{"formula": "BiInTa2Se8", "sg": "P2", "case": "at 2 GPa", "xc": "MACE-MPA-0+D3(BJ) (machine-learned potential)", "atomic volume [A^3/atom]": 23.5}
{"formula": "KBrF6", "sg": "R-3", "xc": "SevenNet-l3i5 (machine-learned potential)", "atomic volume [A^3/atom]": 15.7}
{"formula": "LuOCl", "sg": "P4/nmm", "xc": "SevenNet-0 (machine-learned potential)", "atomic volume [A^3/atom]": 18.9}
{"formula": "SnGe5", "sg": "C2/m", "case": "biaxially strained by +1% in the (001) plane", "xc": "GFN1-xTB (tight binding)", "atomic volume [A^3/atom]": 25.7}